Computed values

Q: What does DFT-r2SCAN give for tetragonal BiGa₃Au₄La₂ (P4̄m2)?
A: The imaginary dielectric function ε_2 (interband only) at 0.5 eV is 85, the imaginary dielectric function ε_2 (interband only) at 0.75 eV is 38, the imaginary dielectric function ε_2 (interband only) at 1 eV is 25, the imaginary dielectric function ε_2 (interband only) at 1.25 eV is 26, the imaginary dielectric function ε_2 (interband only) at 1.5 eV is 23 and the imaginary dielectric function ε_2 (interband only) at 2 eV is 18.

Q: What does DFT-r2SCAN give for monoclinic Ga₂Pd₄Sr₃ (C2/m)?
A: The imaginary dielectric function ε_2 (interband only) at 3 eV is 5.8 and the imaginary dielectric function ε_2 (interband only) at 5 eV is 3.9.

Q: What does DFT-r2SCAN give for SrMgAg (Pnma)?
A: The imaginary dielectric function ε_2 (interband only) at 3 eV is 3.1 and the imaginary dielectric function ε_2 (interband only) at 5 eV is 2.1.

Task: estimate the DFT-r2SCAN result for monoclinic Ag₈Ca₃ (C2/m).
Answer: imaginary dielectric function ε_2 (interband only) at 3 eV 2.6 and imaginary dielectric function ε_2 (interband only) at 5 eV 4.4

Task: estimate the DFT-r2SCAN result for orthorhombic In₃ZnRhLa (Pmma).
Answer: imaginary dielectric function ε_2 (interband only) at 0.5 eV 22, imaginary dielectric function ε_2 (interband only) at 0.75 eV 19, imaginary dielectric function ε_2 (interband only) at 1 eV 16, imaginary dielectric function ε_2 (interband only) at 1.25 eV 27, imaginary dielectric function ε_2 (interband only) at 1.5 eV 32 and imaginary dielectric function ε_2 (interband only) at 2 eV 28

Q: What does DFT-r2SCAN give for tetragonal PtCoSc₂ (P4/mmm)?
A: The imaginary dielectric function ε_2 (interband only) at 0.5 eV is 16, the imaginary dielectric function ε_2 (interband only) at 0.75 eV is 11, the imaginary dielectric function ε_2 (interband only) at 1 eV is 15, the imaginary dielectric function ε_2 (interband only) at 1.25 eV is 18, the imaginary dielectric function ε_2 (interband only) at 1.5 eV is 16 and the imaginary dielectric function ε_2 (interband only) at 2 eV is 11.

Q: What does DFT-r2SCAN give for trigonal GaAg₁₀Mg₆ (P3̄1m)?
A: The imaginary dielectric function ε_2 (interband only) at 0.5 eV is 125, the imaginary dielectric function ε_2 (interband only) at 0.75 eV is 54, the imaginary dielectric function ε_2 (interband only) at 1 eV is 27, the imaginary dielectric function ε_2 (interband only) at 1.25 eV is 16, the imaginary dielectric function ε_2 (interband only) at 1.5 eV is 12 and the imaginary dielectric function ε_2 (interband only) at 2 eV is 12.

Task: estimate the DFT-r2SCAN result for Sc8Ru2Zn (Imm2).
Answer: imaginary dielectric function ε_2 (interband only) at 3 eV 17 and imaginary dielectric function ε_2 (interband only) at 5 eV 6.7

Q: What does DFT-r2SCAN give for tetragonal In₂Pd₉Ca (P4/mmm)?
A: The imaginary dielectric function ε_2 (interband only) at 3 eV is 9.5 and the imaginary dielectric function ε_2 (interband only) at 5 eV is 5.3.

Q: What does DFT-r2SCAN give for tetragonal BiSn₂Ag₂ (P4/mbm)?
A: The imaginary dielectric function ε_2 (interband only) at 3 eV is 11 and the imaginary dielectric function ε_2 (interband only) at 5 eV is 3.2.

Task: estimate the r2SCAN+rVV10 result for Ba3SnN (P63/mmc).
Answer: imaginary dielectric function ε_2 (interband only) at 3 eV 7.2 and imaginary dielectric function ε_2 (interband only) at 5 eV 5.3

Task: estimate the DFT-r2SCAN result for orthorhombic GaAgCa (Imm2).
Answer: imaginary dielectric function ε_2 (interband only) at 0.5 eV 29, imaginary dielectric function ε_2 (interband only) at 0.75 eV 17, imaginary dielectric function ε_2 (interband only) at 1 eV 20, imaginary dielectric function ε_2 (interband only) at 1.25 eV 26, imaginary dielectric function ε_2 (interband only) at 1.5 eV 37 and imaginary dielectric function ε_2 (interband only) at 2 eV 20

Q: What does DFT-r2SCAN give for tetragonal BiPtPd₆ (P4/mmm)?
A: The imaginary dielectric function ε_2 (interband only) at 3 eV is 14 and the imaginary dielectric function ε_2 (interband only) at 5 eV is 5.6.

Q: What does DFT-r2SCAN give for hexagonal GaMg₁₅ (P6̄m2)?
A: The imaginary dielectric function ε_2 (interband only) at 3 eV is 2.7 and the imaginary dielectric function ε_2 (interband only) at 5 eV is 0.51.

Q: What does DFT-r2SCAN give for tetragonal Au₃Hf₂ (P4/nmm)?
A: The imaginary dielectric function ε_2 (interband only) at 3 eV is 16 and the imaginary dielectric function ε_2 (interband only) at 5 eV is 11.

Q: What does DFT-r2SCAN give for cubic CoSe₂?
A: The imaginary dielectric function ε_2 (interband only) at 3 eV is 10 and the imaginary dielectric function ε_2 (interband only) at 5 eV is 10.

Q: What does DFT-r2SCAN give for Y3Mg3AgZn2 (P-62m)?
A: The imaginary dielectric function ε_2 (interband only) at 0.5 eV is 70, the imaginary dielectric function ε_2 (interband only) at 0.75 eV is 34, the imaginary dielectric function ε_2 (interband only) at 1 eV is 27, the imaginary dielectric function ε_2 (interband only) at 1.25 eV is 24, the imaginary dielectric function ε_2 (interband only) at 1.5 eV is 24 and the imaginary dielectric function ε_2 (interband only) at 2 eV is 18.

Q: What does DFT-r2SCAN give for tetragonal Ir₄MgSr₂Sb₃ (P4̄m2)?
A: The imaginary dielectric function ε_2 (interband only) at 3 eV is 9.1 and the imaginary dielectric function ε_2 (interband only) at 5 eV is 5.7.

Q: What does DFT-r2SCAN give for rhombohedral Bi₂Au₉Sr (R3̄m)?
A: The imaginary dielectric function ε_2 (interband only) at 3 eV is 15 and the imaginary dielectric function ε_2 (interband only) at 5 eV is 5.7.

Task: estimate the DFT-r2SCAN result for tetragonal Ru₃MgSc₄ (P4/mmm).
Answer: imaginary dielectric function ε_2 (interband only) at 3 eV 13 and imaginary dielectric function ε_2 (interband only) at 5 eV 10

Task: estimate the DFT-r2SCAN result for Cu2Ge (I4/mmm).
Answer: imaginary dielectric function ε_2 (interband only) at 3 eV 14 and imaginary dielectric function ε_2 (interband only) at 5 eV 8.6

Task: estimate the DFT-r2SCAN result for orthorhombic PdMg₄Ca (Pmma).
Answer: imaginary dielectric function ε_2 (interband only) at 0.5 eV 114, imaginary dielectric function ε_2 (interband only) at 0.75 eV 54, imaginary dielectric function ε_2 (interband only) at 1 eV 27, imaginary dielectric function ε_2 (interband only) at 1.25 eV 15, imaginary dielectric function ε_2 (interband only) at 1.5 eV 12 and imaginary dielectric function ε_2 (interband only) at 2 eV 12

Task: estimate the DFT-r2SCAN result for Y2Pt4AuGa3 (P-4m2).
Answer: imaginary dielectric function ε_2 (interband only) at 0.5 eV 101, imaginary dielectric function ε_2 (interband only) at 0.75 eV 56, imaginary dielectric function ε_2 (interband only) at 1 eV 37, imaginary dielectric function ε_2 (interband only) at 1.25 eV 31, imaginary dielectric function ε_2 (interband only) at 1.5 eV 21 and imaginary dielectric function ε_2 (interband only) at 2 eV 12

Task: estimate the DFT-r2SCAN result for rhombohedral ZnPtPdY (R3m).
Answer: imaginary dielectric function ε_2 (interband only) at 3 eV 9.7 and imaginary dielectric function ε_2 (interband only) at 5 eV 5.2